Computed values

Crystal & Symmetry & Case & Method & Remark & Result & expt. \\
\hline
Sb6SeS5 & P1 & at 0.5 GPa & HSE06+D3(BJ) & - & density of states N(E) averaged over approximately E$_{F}$ ± 0.4 eV 0.057 states/eV per atom & - \\
Ti9Al3C2N & P-3m1 & -3.6% biaxial strain in the (10-10) plane, other dimensions held & DFT-r2SCAN & - & density of states N(E) averaged over approximately E$_{F}$ ± 0.4 eV 0.661 states/eV per atom; E$_{strain}$ 49.12 meV atom⁻¹; mean in-plane normal stress in the tension-positive convention -16.48 GPa & - \\
AsNb & No. 63 & - & mBEEF & - & density of states N(E) averaged over approximately E$_{F}$ ± 0.4 eV 0.489 states/eV per atom & - \\
ordered TiSe$_{1.5}$Te$_{0.5}$ & No. 187 & uniaxial strain ε = -2.4% along [0001] & DFT (LDA) & - & density of states N(E) averaged over approximately E$_{F}$ ± 0.4 eV 0.677 states/eV per atom & - \\
CoIn$_{12}$Ni & No. 139 & -1.5% isotropic strain within the (110) plane & DFT-PBEsol & - & density of states N(E) averaged over approximately E$_{F}$ ± 0.4 eV 0.532 states/eV per atom; mean in-plane normal stress in the tension-positive convention -1.396 GPa & - \\
NbMoSiC3 & P3m1 & P3m1 order with 14% unlike pairs & TM & - & density of states N(E) averaged over approximately E$_{F}$ ± 0.4 eV 0.356 states/eV per atom & - \\
NaCa3Ta4N8 & R-3m & +1.5% uniaxial strain along [11-20], other dimensions held & DFT-PBEsol & - & density of states N(E) averaged over approximately E$_{F}$ ± 0.4 eV 0.301 states/eV per atom; E$_{strain}$ 3.314 meV atom⁻¹; uniaxial stress (tension positive) 6.165 GPa & - \\
ordered In$_{1.5}$Al$_{1.5}$NAs$_{2}$ & No. 156 & - & DFT-HSE06 & - & density of states N(E) averaged over approximately E$_{F}$ ± 0.4 eV 0.061 states/eV per atom & - \\
As$_{4}$Zr$_{3}$ & No. 220 & uniaxial strain ε = -2.4% along [001] & DFT-PBEsol & - & density of states N(E) averaged over approximately E$_{F}$ ± 0.4 eV 0.271 states/eV per atom; E$_{strain}$ 6.790 meV atom⁻¹; uniaxial stress (tension positive) -4.824 GPa & - \\
Al$_{4}$C$_{5}$Zr$_{2}$ & No. 166 & uniaxial strain ε = +0.5% along [1$\bar{1}$00] & DFT-PBEsol & - & density of states N(E) averaged over approximately E$_{F}$ ± 0.4 eV 0.174 states/eV per atom; E$_{strain}$ 0.293 meV atom⁻¹; uniaxial stress (tension positive) 1.639 GPa & - \\
Ti3TaMn4 & C2/m & - & DFT-PBEsol & - & density of states N(E) averaged over approximately E$_{F}$ ± 0.4 eV 1.049 states/eV per atom; polycrystalline shear modulus in the Voigt-Reuss-Hill approximation 90.43 GPa; VRH Young's modulus 237.8 GPa; highest zone-center phonon frequency of the computed cell 304.6 cm-1; configurational energy (Pmmm ordering taken as zero) -2.548 meV atom⁻¹; ν$_{VRH}$ 0.315 & - \\
CuMn$_{2}$O$_{4}$ & No. 227 & up-up-down-down magnetic structure & WC & - & density of states N(E) averaged over approximately E$_{F}$ ± 0.4 eV 0.633 states/eV per atom; largest atomic spin magnetic moment 2.240 Bohr magnetons; energy relative to the ferromagnetically initialized state 94.96 meV per Mn atom & - \\
Se$_{8}$Sn$_{3}$Ta & No. 156 & - & DFT (LDA) & doubtful: the average over energy may be far from the value at the Fermi level itself, and can even change the other way & density of states N(E) averaged over approximately E$_{F}$ ± 0.4 eV 0.239 states/eV per atom & - \\
AsGeRu$_{2}$Sr & No. 42 & chemically ordered, I4mm & DFT (LDA) & - & density of states N(E) averaged over approximately E$_{F}$ ± 0.4 eV 0.489 states/eV per atom & - \\
NbS2 & Pa-3 & - & HISS & - & density of states N(E) averaged over approximately E$_{F}$ ± 0.4 eV 0.551 states/eV per atom & - \\
As$_{2}$Ga$_{3}$In$_{3}$N$_{3}$P & No. 1 & at p = 4.5 GPa & DFT-HSE06 & - & density of states N(E) averaged over approximately E$_{F}$ ± 0.4 eV 0.096 states/eV per atom & - \\
Pt$_{3}$S$_{4}$Se$_{4}$Sn & No. 156 & at p = 2 GPa & DFT-PBEsol & - & density of states N(E) averaged over approximately E$_{F}$ ± 0.4 eV 0.190 states/eV per atom & - \\
CoO$_{8}$Sr$_{4}$Ti & No. 65 & at p = 8 GPa & DFT-r2SCAN & doubtful: the run may have ended in a false, metastable or unconverged electronic or spin state & density of states N(E) averaged over approximately E$_{F}$ ± 0.4 eV 0.289 states/eV per atom; electron spin polarization in an energy window around E$_{F}$ -80.61 %; largest atomic spin magnetic moment 0.738 Bohr magnetons & - \\
FeGe$_{2}$Sc$_{2}$Zn$_{4}$ & No. 139 & spin-restricted & DFT-HSE06 & - & density of states N(E) averaged over approximately E$_{F}$ ± 0.4 eV 0.239 states/eV per atom & - \\
O$_{4}$TiV & No. 109 & ε = +2% along [100], all other strain components zero & DFT-PBEsol & - & density of states N(E) averaged over approximately E$_{F}$ ± 0.4 eV 0.337 states/eV per atom; electron spin polarization in an energy window around E$_{F}$ 80.10 %; largest atomic spin magnetic moment 1.019 Bohr magnetons; E$_{strain}$ 4.731 meV atom⁻¹; uniaxial stress (tension positive) 7.765 GPa & - \\
B$_{6}$Lu$_{2}$Mg & No. 191 & P6/mmm chemical order, 67% hetero-pairs & r2SCAN+SOC & - & density of states N(E) averaged over approximately E$_{F}$ ± 0.4 eV 0.227 states/eV per atom & - \\
GePb$_{6}$Si$_{5}$ & No. 156 & in the Sn$_{6}$GeSi$_{5}$ lattice & SOGGA & - & density of states N(E) averaged over approximately E$_{F}$ ± 0.4 eV 0.260 states/eV per atom & - \\
B$_{6}$Co$_{12}$La & No. 166 & - & DFT-r2SCAN & - & density of states N(E) averaged over approximately E$_{F}$ ± 0.4 eV 0.677 states/eV per atom; electron spin polarization in an energy window around E$_{F}$ -32.75 %; largest atomic spin magnetic moment 1.351 Bohr magnetons & ordered moment 0.55 μB (for Co, 2 K, 18g site, conical structure, neutron diffraction) \\
Rh5Fe & P4/mmm & - & DFT-HSE06 & - & density of states N(E) averaged over approximately E$_{F}$ ± 0.4 eV 0.744 states/eV per atom; largest atomic spin magnetic moment 3.559 Bohr magnetons & - \\
Cr$_{4}$Se$_{8}$Zr & No. 164 & ferromagnetic order & vdW-DF2 & - & density of states N(E) averaged over approximately E$_{F}$ ± 0.4 eV 0.374 states/eV per atom; electron spin polarization in an energy window around E$_{F}$ 58.76 %; largest atomic spin magnetic moment 2.786 Bohr magnetons & - \\
Al$_{8}$NbNi$_{2}$ & No. 71 & - & MN15-L & doubtful: the average over energy may be far from the value at the Fermi level itself, and can even change the other way & density of states N(E) averaged over approximately E$_{F}$ ± 0.4 eV 0.297 states/eV per atom & - \\
ordered WTe$_{1.75}$S$_{0.25}$ & No. 6 & +1.5% isotropic strain within the (001) plane & HSE06+D3(BJ) & - & density of states N(E) averaged over approximately E$_{F}$ ± 0.4 eV 0.160 states/eV per atom & - \\
AlMn & No. 123 & uud spin arrangement & DFT-r2SCAN & - & density of states N(E) averaged over approximately E$_{F}$ ± 0.4 eV 0.521 states/eV per atom; electron spin polarization in an energy window around E$_{F}$ 1.45 %; largest atomic spin magnetic moment 3.356 Bohr magnetons & AlMn (τ, P4/mmm): ordered moment 1.94 μB (for Mn) \\
ordered Ta$_{0.5}$Nb$_{0.5}$NiSi & No. 31 & at p = 16 GPa & DFT-r2SCAN & - & density of states N(E) averaged over approximately E$_{F}$ ± 0.4 eV 0.528 states/eV per atom & - \\
Rh6PdCu & C2/m & +0.75% biaxial strain in the (001) plane & HISS & - & density of states N(E) averaged over approximately E$_{F}$ ± 0.4 eV 0.783 states/eV per atom & - \\
Pt$_{6}$Ta$_{7}$ & No. 166 & uniaxial strain ε = -0.5% along [11$\bar{2}$0] & DFT-HSE06 & - & density of states N(E) averaged over approximately E$_{F}$ ± 0.4 eV 0.501 states/eV per atom & - \\
Al$_{7}$Co$_{3}$Ni$_{2}$Pt$_{2}$ & No. 10 & - & vdW-DF2 & - & density of states N(E) averaged over approximately E$_{F}$ ± 0.4 eV 0.500 states/eV per atom; electron spin polarization in an energy window around E$_{F}$ -10.97 %; largest atomic spin magnetic moment 0.721 Bohr magnetons & - \\